{"compound": "GaYC(001) surface", "space_group": "Cmcm, no. 63", "system": "slab: large", "method": "r²SCAN", "r²SCAN ΔE_ads(H) [eV]": -0.79}
{"compound": "NbZrLiN3(010) surface", "space_group": "Cmcm, no. 63", "system": "slab: large", "method": "r²SCAN", "r²SCAN ΔE_ads(H) [eV]": 0.20}